We ran r²SCAN on the defect complex in GaN formed by adding 1 C and 1 O and removing 1 N (charge state +2, configuration 170041) and found that its E_rel (start = 0) is -1.47 eV.

When the (101) facet of Ti2NiTe4 (C2/m, No. 12) is calculated with r²SCAN+rVV10, the surface energy σ is 0.47 J m-2.

When ScCF (C2/m, No. 12) is calculated with r²SCAN+rVV10, the volume per atom is 13.3 Å³/atom.

We ran r²SCAN on sodium metagallate (R-3m, No. 166) and found that its ΔHf is -2.04 eV atom⁻¹.

We ran r²SCAN on beta-manganese(IV) oxide and found that its compression modulus is 256 GPa. Measurements on it find a bulk modulus of 260 GPa (pyrolusite, isothermal).

When HfCu2I6 (P-3, No. 147) is calculated with rev-vdW-DF2, the magnetic moment is 0.00 μB/atom.

When a neutral oxygen vacancy in double perovskite barium lutetium tantalate (O-rich limit) is calculated with r²SCAN, the E_f is 6.93 eV.

When V4Ba7O17 (R-3m, No. 166) is calculated with r²SCAN, the density is 4.69 g/cm³, the formation energy with respect to competing phases is 85 meV per atom and the cohesive energy Ec is 5.93 eV atom⁻¹.